When the Sn<sub>Si</sub>–C<sub>Si</sub> center in low quartz (SiO<sub>2</sub>) (charge 0, C1 symmetry, local vibrational mode: the highest of 5, in a phonon gap) is calculated with HSE06 at r2SCAN's lattice (remark: its lab check passed, but had no case like this; the structure may be metastable in r2SCAN), the harmonic vibrational wavenumber is 1054 cm^-1.
When the band of the antisymmetric Si-O stretch of O bonded to C and Si (mixed with the skeletal bend at Si bonded to C, two O and Si; one mode per cell) at the reacting site after the step Si-H* + Si(nPr)(OMe)3 → Si-Si(nPr)(OMe)2* + MeOH on Si(100)-(2×1) with the dangling bond of each dimer atom saturated by H (cell area 1.2 nm²) is calculated with r2SCAN+rVV10 (remark: the product may have lower forms), the ω<sub>harm</sub> is 811 cm^-1 and the harmonic wavenumber after deuteration (H → D) is 773 cm^-1.